Calculated properties

Formula & System & Theory & Remark & Activation barrier [eV] & Reverse barrier [eV] \\
\hline
bare InAs(110) & reaction Te (adatom) + As (top layer) → Te (top layer) + As (adatom) (an adatom's exchange into the top layer), surface cell area 1.57 nm² & r2SCAN+rVV10 & not checked against measurements & 0.66 & 0.51 \\